Ti6C3N2 (#12) ((010) biaxial strain, ε_∥ = -3%, ε_⊥ = 0) was studied in hybrid DFT (HSE06), where its density of states within about 0.4 eV of the Fermi level equals 0.258 states/eV per atom.
Hf6PtAl2 (P-62m) was studied in rSCAN, where its density of states within about 0.2 eV of the Fermi level equals 0.747 states/eV per atom.
SnNbMo2S8 (#38) was studied in HSE06+D3(BJ), where its density of states within about 0.4 eV of the Fermi level equals 0.245 states/eV per atom.
RhCo3Al4 (P4/mmm) (+0.75% uniaxial strain along [001]) was studied in DFT (PBEsol), where its density of states within about 0.2 eV of the Fermi level equals 0.510 states/eV per atom, its energy relative to the unstrained cell equals 0.450 meV/atom and its uniaxial stress, positive in tension equals 1.827 GPa.
Rh2ScLuTe2 (#115) was studied in DFT (r2SCAN), where its density equals 8.811 g/cm³, its mean distance to the nearest neighbour equals 2.743 Å, its lattice constant a equals 4.494 Å, its lattice constant c equals 6.354 Å and its mean distance from the Lu site to its 4 nearest neighbours equals 2.780 Å.
Sn2Cu3Co3 (#47) (under uniaxial strain of -2% in the [010] direction) was studied in DFT (PBEsol), where its lattice constant a equals 3.783 Å, its lattice constant b equals 3.705 Å, its lattice constant c equals 7.306 Å, its density equals 9.807 g/cm³, its mean distance to the nearest neighbour equals 2.598 Å and its shortest distance from Sn to its first shell of neighbours equals 2.603 Å.
Hf2NiAl3 (R-3m) was studied in MACE-MPA-0 (machine-learned potential), where its shear modulus (Hill average) equals 81.79 GPa, its Young's modulus (Hill average) equals 202.7 GPa, its elastic constant C11 equals 244.8 GPa, its elastic constant C12 equals 74.88 GPa, its elastic constant C13 equals 76.40 GPa and its elastic constant C33 equals 220.2 GPa.
Within DFT (LDA), Sn3As4 (#215) (P = 2 GPa) (remark: without LO-TO splitting) is found to have a highest zone-center phonon of 234 cm⁻¹.
Within DFT (r2SCAN), NaRhS2 (R3m) is found to have a density of 4.395 g/cm³, a mean distance to the nearest neighbour of 2.517 Å, a lattice constant a of 3.596 Å, a lattice constant c of 19.24 Å and a mean distance from the Na site to its 16 nearest neighbours of 3.344 Å.
Within LAK, 4H-zinc(II) sulfide (under uniaxial strain of -1% in the [0001] direction) is found to have a calculated band gap of 3.38 eV. In experiments on unstrained ZnS (4H, P63mc), the band gap is 3.85 eV.
Within DFT (PBEsol), InCo6Ni (#123) is found to have a density of 9.555 g/cm³, a mean distance to the nearest neighbour of 2.453 Å, a lattice constant a of 3.576 Å, a lattice constant c of 7.165 Å and a mean distance from the In site to its 12 nearest neighbours of 2.601 Å.
Within rev-vdW-DF2, PdPt3Se8 (#166) is found to have a volume of 22.4 Å³ per atom.